When the Fe_Ti defect in TiC (titanium(IV) carbide) in No. 225 is calculated with DFT-r2SCAN, the q_Bader(Fe) is 1.15 e, the μ(Fe) is 2.33 μ_B and the minimum Fe-C distance is 2.12 Å.